Within an optimally tuned hybrid (PBE-based), B6O12W [R-3, No. 148] is found to have a tuned short-range Hartree–Fock exchange fraction of 29.5 % and a Wannier function spread (tuning orbital) of 0.98 Å².
Ni3BeB [Im-3] was studied in r²SCAN, where its theoretical density equals 6.65 g/cc, its atomisation energy per atom equals 4.86 eV per atom and its density of states at the Fermi level equals 0.446 per eV per atom.
IrOs [R-3m, No. 166] was studied in r²SCAN, where its E_form equals 0.05 eV per atom.
AcAlCoLaO6 [P4/nmm, No. 129] was studied in r²SCAN, where its bulk modulus K equals 213 GPa.
The (011) surface of Ni3PtGe4 [Pm] (no spin) was studied in r²SCAN, where its surface energy σ equals 1.23 J/m^2.
Sulfur incorporated on the chlorine sublattice (S_Cl) in Cl12CsH12N3Sn4 [P1, No. 1] was studied in r2SCAN+rVV10, against HSE06's band edges, where its acceptor transition level of the dopant relative to the valence-band maximum equals 0.85 eV and its deepest defect level measured from the nearest band edge equals 0.85 eV.
EuHg23Mg8Te32 [P-42m, No. 111] was studied in r2SCAN+rVV10 (remark: the magnetic order is undecided), where its maximum magnetic moment on an individual atom equals 6.85 μ_B, its Js equals 0.04 T and its energetic preference for ferromagnetism over the lowest-lying alternative ordering equals 2 meV per magnetic atom.
Mo17PtS36 [Amm2, No. 38] was studied in HSE06+D3, where its volume per atom equals 16.7 A^3/atom.